Simulation summary

| Formula | Symmetry | Method | Density of states within about 0.2 eV of the Fermi energy [states/eV per atom] | ħω_p (directional average) [eV] | Bare in-plane plasma frequency ω_p,ab [eV] | Unscreened plasma frequency along c [eV] | Orientation-averaged ρλ product [10⁻¹⁶ Ω m²] | ρ_0λ within the basal plane [10⁻¹⁶ Ω m²] |
|---|---|---|---|---|---|---|---|---|
| PtRh | P4/mmm | DFT (PBEsol) | 1.732 | 9.233 | 9.105 | 9.484 | 3.217 | 3.271 |